{"formula": "aminated monoclinic HfO2(001) with 3.8 bridging NH2 and 3.8 bridging OH per nm²", "case": "recoil ejection of H from the surface, H coordinated to 1 O of the surface and sitting 1.39 Å below the top atom, one run after a 6.002 eV kick straight out along the normal, lateral cell area 1.06 nm², 0 K", "xc": "r2SCAN molecular dynamics", "kinetic energy of the H along the normal (at 40.21 fs) [eV]": 0.18}